DFT results

1. TaNbCAs (space group No. 186): r2SCAN meta-GGA states at the Fermi level 0.31 per eV per atom